DFT results

Formula, Space group, Case, Method, Remark, log10 of the oxygen solubility (atoms per host atom) at 100 °C, log10 of the oxygen solubility (atoms per host atom) at 400 °C, log10 of the oxygen solubility (atoms per host atom) at 800 °C
elemental ruthenium (Ru), P6₃/mmc, "O–vacancy complex, equilibrium vacancies, 1 bar O₂, compound formation excluded", RPBE on rescaled r2SCAN geometries, not checked against measurements, -27.8, -17.4, -12.5
cobalt metal (Co), Fm3̄m, "O–vacancy complex, ferromagnetic host with equilibrated vacancies, in 1 bar H₂O + 1 bar H₂, compound phases excluded", r2SCAN on rescaled RPBE geometries, not checked against measurements; this functional tends to overestimate metals' moments, -37.1, -21.0, -13.4
titanium (Ti), P6₃/mmc, "O–vacancy complex, equilibrium vacancies, 1 bar O₂, compound formation excluded", RPBE on rescaled r2SCAN geometries, "not checked against measurements; a site further from the vacancy may bind it more; beyond the dilute limit, so only a formal value", 37.3, 18.9, 10.5
platinum dialuminide (PtAl₂), Fm3̄m, "Oᵢ center, in 1 bar H₂O + 1 bar H₂, provided no compound precipitates", r2SCAN, "not checked against measurements; a lower, broken-up form of the interstitial isn't counted", -9.0, -5.5, -3.7